Compound & Symmetry & System & Theory & Remark & Result \\
\hline
ferroelectric orthorhombic HfO2 & - & C at the O position (C(O)), O sublattice position coordinated by 4 Hf atoms, mean separation 2.18 Å, total spin magnetization 0 μB (charge state +2), 1 μB (charge state +1), metastable state of the +2 defect & HISS & - & mass-weighted displacement ΔQ between the charge states (+2/+1) 3.57 amu^½ Å; largest displacement of an atom between the charge states (+2/+1) 0.29 Å \\
S adatom on Mg(0001) & - & - & r2SCAN+rVV10 & this method missed its lab check on barriers & hopping diffusion barrier in the easiest direction 0.281 eV \\
NH2 on the hydroxylated MgO(111) surface (bridging OH, 13.1 per nm²) & - & molecular adsorption, coverage 1.09 nm⁻² & r2SCAN+rVV10 & not checked against measurements & adsorption energy (negative if bound) -0.31 eV \\
reaction Ni(EtCp)2(g) + Si2H6(g) → NiSi2(s) + EtCpH(g) + cyclo[C(CHCH3)CHCHCHCH](g) + 3 H2(g) & - & EtCpH: 1-ethylcyclopentadiene & ωB97M-V with measured sublimation enthalpies and rev-vdW-DF2's formation energy of the solid & this method missed its lab check & reaction enthalpy at 298 K -1.15 eV \\
reaction HF* → F* + H* on Al/Cu-terminated η2-CuAl(001) (axes b < c < a) & - & - & RPBE//rev-vdW-DF2 & - & activation barrier from the adsorbed reactant 0.13 eV; energy of the transition state relative to the gas-phase reactant -0.03 eV \\
initially bare Cu(111), then modified (added I: 1.5 per nm²) & - & recoil ejection of CuI from the surface, kick along the outward normal to the group CuI as a whole with ligands that it shared with its neighbours, which has 9 Cu-Cu and 2 I-Cu bonds to the surface and whose Cu lies 2.22 Å below the highest atom, 0.66 nm² cell at 0 K & PBEsol on r2SCAN geometries & the same calculation in r2SCAN missed its lab check on differences between elements' cohesive energies & frozen-atom removal energy (to take neutral CuI far away with every atom frozen) 5.12 eV \\
ZrO2 glass & - & one triplet O2 molecule, most stable site in a single supercell, center 2.18 Å from the nearest unperturbed host atom, shortest guest–host distance d(O–O) = 2.39 Å, static & r2SCAN+rVV10 & a learned potential made the glass; the search can miss sites where the gas takes an electron or reacts & harmonic wavenumber of the guest with the glass held still (highest mode) 1450 cm-1; harmonic wavenumber of the guest with the glass held still (2nd highest mode) 270 cm-1; harmonic wavenumber of the guest with the glass held still (3rd highest mode) 270 cm-1; harmonic wavenumber of the guest with the glass held still (4th highest mode) 190 cm-1; harmonic wavenumber of the guest with the glass held still (5th highest mode) 150 cm-1; harmonic wavenumber of the guest with the glass held still (6th highest mode) 110 cm-1 \\
In-Zn-O in the amorphous phase (In:Zn at. ratio 1:3) & - & Zn atom (bonded to 4 O; 2.88 Å from the defect) at interstitial H (charge -1; as a hydroxyl; nearest metals Zn at 2.4 Å, Zn at 2.4 Å, Zn at 2.7 Å, Zn at 2.8 Å and Zn at 2.9 Å) & r²SCAN & such values missed their lab check; a learned potential made the glass; it may ionize in a larger cell; metals trap two of the electrons, and in HSE06 such forms are almost never as stable as charge +1; includes a lasting rearrangement of the glass; the sign means little, as η is near 1 & quadrupole coupling C_Q of ⁶⁷Zn -15.5 MHz; field-gradient asymmetry η 0.95 \\
rutile TiO2 with 1 Gd for Ti and 1 Ta for Ti in 16 formula units & - & lowest arrangement found, stress-free, space group Cm, the ideal rutile cell's axes a ≤ b & GGA-PBEsol & the same calculation in PBEsol on the r2SCAN+rVV10 structure missed its lab check; the rutile cell can't hold a distortion that may lower it & optical permittivity along a 6.88; optical permittivity along b 6.88; optical permittivity along c 7.90 \\
In-Zn-O in the amorphous phase (In:Zn at. ratio 2:1) & - & O atom (bonded to 3 In and 1 Zn; 3.68 Å from the defect) at an O vacancy with one H 2.5 Å away (charge -1; as H on metal; the missing O was bonded to 4 In; the metals nearest to the vacant site are In at 1.6 Å, In at 1.9 Å, In at 2.4 Å, In at 2.6 Å and Zn at 3.6 Å) & r²SCAN & not checked against measurements; a learned potential made the glass; it may ionize in a larger cell; metals trap two of the electrons, and in HSE06 such forms are almost never as stable as charge +1; without the cell's charged background, about 0.2 eV higher per unit of positive charge; with the core hole its sign may differ & initial-state O 1s binding-energy shift (relative to its element's mean in the defect-free film) -0.27 eV; initial-state O 1s binding-energy shift (relative to the same atom without the defect) -0.01 eV \\
AlSb & F-43m & recoiling Al atom, bonded to 4 Sb, 144-atom cell at 0 K, kicked about 3° off [111], 3° from pointing at a bonded neighbour, on a line that passes 0.1 Å from the Sb atom 2.7 Å ahead, one trajectory after a recoil of 13.1 eV & RPBE on r2SCAN geometries & not checked against measurements & energy stored in the relaxed damage 3.89 eV \\
the product complex of the gas-phase protolysis Ta((CH3)3CN)(N(CH3)2)3 + CH3OH → Ta((CH3)3CN)(N(CH3)2)2(CH3O) + HN(CH3)2 & - & singlet & r2SCAN-D4//ωB97X-D3(BJ) & not checked against measurements & enthalpy at 298 K relative to the separated reactants -112.8 kJ/mol \\
hydroxylated wurtzite ZnO(0001), with 5.6 bridging OH per nm² & - & surface O atom (bonded to 2 Zn, and to In of the adsorbate; 0.2 Å above the adsorbate-free surface's top heavy atom) beside the adsorbed product of the step O-InEt2* + H2O → O-InEt(OH)* + C2H6 (earlier: InEt3 binds at O-H and loses Et as C2H6), coverage 0.92 per nm² & r2SCAN+rVV10 & the slab has an unscreened polarization field; the product may have lower forms & shortest bond length O-Zn 1.97 Å; longest bond length O-Zn 2.10 Å; bond length O-In (to the adsorbate) 2.01 Å \\
OH-terminated β-Ga2O3(010) with 5.8 terminal and 5.8 bridging hydroxyls per nm² & - & O atom (in C4H13N2OSn; bonded to H and Sn, and to Ga of the surface) of the adsorbed product of the step O-Sn(NMe2)3* + H2O → O-Sn(NMe2)2(OH)* + HNMe2 (earlier: Sn(NMe2)4 binds at O-H and loses NMe2 as HNMe2), adsorbed at a surface density of 0.73 × 10¹⁴ per cm² & HSE06 ΔSCF on r2SCAN+rVV10 geometries & its lab check passed, but had no case like this; the product may have lower forms & core-level O 1s binding energy (from the vacuum level of the adsorbate-free surface, calibrated to one measured line) 536.73 eV; core-level O 1s binding-energy shift (relative to the substrate's own line) 0.97 eV \\
beta-Si3N4 & #176 & defect pair of C at the Si position and Hf at the Si position (C(Si)–Hf(Si)), total magnetic moment 1 μB for q = -1 and 0 μB for q = -2 & DD-r2SCAN & it has rearranged away from the named sites; such values missed their lab check & relaxation energy (charge -1, from the geometry of charge -2) 3.19 eV; relaxation energy (charge -2, from the geometry of charge -1) 1.88 eV \\
alpha-quartz GeO2 & P3121 & Al on Ge's site next to Al on Ge's site, in its lowest form at each charge & r²SCAN & the supercell may bias an open shell's anisotropy; not checked against measurements & slope of the formation energy with tensile biaxial strain in the (001) plane (charge -1, Fermi level at the valence band top) -52 meV/%; slope of the formation energy with tensile strain under uniaxial stress along [100] (charge -1, Fermi level at the valence band top, minimum over orientations) -26 meV/%; slope of the formation energy with tensile strain under uniaxial stress along [100] (charge -1, Fermi level at the valence band top, maximum over orientations) -12 meV/% \\
B3 (zinc blende) Al0.75Sc0.25N substitutionally doped with 8.33 cation% Be and 8.33 anion% O & - & zero pressure, one Al32Sc12Be4N44O4 SQS & r2SCAN+rVV10 & - & effective coordination number of N 3.8; mean bond length of N 1.913 Å; effective coordination number of O 2.9; mean bond length of O 1.857 Å \\
Ga-Zn-O in the amorphous phase (Ga:Zn at. ratio 5:1) & - & Ga atom (bonded to 4 O; 3.21 Å from the defect) at an O vacancy holding one H (charge +1; as H on metal; the missing O was bonded to 3 Ga; nearest metals Ga at 1.6 Å, Ga at 1.9 Å, Ga at 3.0 Å, Ga at 3.2 Å and Ga at 3.6 Å) & r²SCAN & such values missed their lab check; a learned potential made the glass; includes a lasting rearrangement of the glass & quadrupole coupling C_Q of ⁷¹Ga 12.6 MHz; field-gradient asymmetry η 0.58 \\
fluorinated bixbyite Y2O3(111), with 3.1 F per nm² & - & top Y atom (originally bonded to 3 O and 3 F) carrying 2 H (the surface has 2 F fewer), 1.94 nm² cell & r2SCAN+rVV10 & - & Bader charge of the Y atom 2.17 e; total Bader charge of the ligands -1.48 e; outward displacement of the Y atom -0.02 Å; length of the Y atom's shortest bond to the surface 2.18 Å; number of the Y atom's remaining bonds to the surface 4 \\
loss of one H atom from adsorbed CH3OH to the surface, forming CH2OH* and H*, on Al-terminated Ni2Al3(10-11) & - & - & r2SCAN+rVV10//rev-vdW-DF2 & the same calculation in rev-vdW-DF2 missed its lab check & activation barrier from the adsorbed reactant 1.41 eV; energy of the transition state relative to the gas-phase reactant 0.38 eV \\
aqueous cleavage of the Ga-O bond of Ga(OH)2(H2O)-OZn(OH)(H2O)2 (a cluster model of an oxide of In, Ga, Zn or Sn, such as IGZO or ITO) by HF with H3O⁺ & - & explicit solvation by 3 extra waters, 1 molar etchant in preassociated form, bond from metal to entering group formed first & ωB97M-V/SMD//B3LYP-D4 & this method missed its lab check; includes the metal's uptake of water; the metal may hold too few waters; forms with a further bridge, which can be much lower, were left out & Gibbs energy of the reactant complex relative to the separated reactants (25 °C) -87.1 kJ/mol; Gibbs energy of the first transition state relative to the separated reactants (Ga-F forms, 25 °C) -58.9 kJ/mol; Gibbs energy of the second transition state relative to the separated reactants (Ga-O breaks and 2 H transfers, 25 °C) -51.5 kJ/mol \\
sapphire (Al2O3) & - & Se at the O position (Se(O)), relaxed off-site Se, interstitial–vacancy-like configuration, defect charge +4 & HSE06 (partly with r2SCAN force constants) + T-matrix & not checked against measurements; the defect's scattering is probably a little low; a charged defect's resonance can depend on the cell's size & lowest resonant phonon-scattering frequency (sharp or broad, from the scattering phase shifts) 3.4 THz \\
bare Ge(100), with buckled dimers (p(2×2)) & - & reaction ZnEt* → Zn* + Et* (further dissociation; following ZnEt2 → ZnEt* + Et*; the grafted Zn is bonded to one Ge of the surface), 1.28 nm² cell & rev-vdW-DF2//r2SCAN+rVV10 & not checked against measurements & activation barrier 0.50 eV; reverse barrier 0.93 eV \\
RhSi & #62 & free-standing [100] NW (diameter 0.94 nm), 28-atom Rh14Si14 repeat unit, axial transport at 300 K & r²SCAN & not checked against measurements; partly reconstructed from the ideal cut; very sensitive to the Fermi level & ballistic conductance (Fermi level shifted by -0.2 eV) 2.17 G₀; ballistic conductance (Fermi level shifted by -0.1 eV) 1.11 G₀; ballistic conductance (Fermi level shifted by +0.1 eV) 3.15 G₀; ballistic conductance (Fermi level shifted by +0.2 eV) 1.81 G₀ \\